Computed values

formula  case  functional  remark  Rh 3d5/2 BE (vs. E_F, one-point calibration to experiment) [eV]  rhodium 3d5/2 core-electron binding energy shift (ΔCEBE) from the same level in the substrate [eV]
bare Rh(111)  surface Rh atom (bonded to H and 9 Rh, and to Si of the adsorbate; 0.1 Å above the adsorbate-free surface's top heavy atom) beside intact adsorbed SiH(NMe2)3, coverage 1.01 per nm²  RPBE ΔSCF on r2SCAN+rVV10 geometries  its lab check passed, but had no case like this; partly dissociated, with a bond stretched by over 18%; at best metastable, as a reacted form is lower  307.16  -0.06